According to MACE-MPA-0 (machine-learned potential), Pb5Ba (#191) has a shear modulus (Hill average) of 11.35 GPa, a Young's modulus (Hill average) of 30.11 GPa, an elastic constant C11 of 54.10 GPa, an elastic constant C12 of 38.71 GPa, an elastic constant C13 of 11.35 GPa and an elastic constant C33 of 41.50 GPa.